DFT results

Compound & Symmetry & Case & Functional & Lowest optical phonon frequency at Γ (imaginary shown as negative) [cm⁻¹] \\
\hline
CuPt-ordered Ga₀.₅Al₀.₅As & R3m, #160 & +3% uniaxial strain along [1-100] & PET-OMat-S (machine-learned potential) & 64.20 \\
tetragonal ordered Al₀.₅Ga₀.₅BP₂ & P4̄2m, #111 & - & MACE-MPA-0 (machine-learned potential) & 110.8 \\
IrTe2 & Pnnm & - & DFT (PBEsol) & 74.79 \\
cubic ordered Al₀.₇₅In₀.₂₅As & P4̄3m, #215 & - & DFT-LDA & 69.13 \\
monoclinic TiV₃O₈ & C2/m, #12 & - & SevenNet-l3i5 (machine-learned potential) & -62.25 \\
trigonal ordered In₀.₅Sc₀.₅N & P3m1, #156 & - & r2SCAN meta-GGA & 125.9 \\
monoclinic Ir₂PtNiSi₄ & Pm, #6 & - & SevenNet-0 (machine-learned potential) & 57.34 \\
rhombohedral NaRuO₂ & R3̄m, #166 & -1.5% uniaxial strain along [0001] & PET-OMat-S+D3(BJ) (machine-learned potential) & 186.4 \\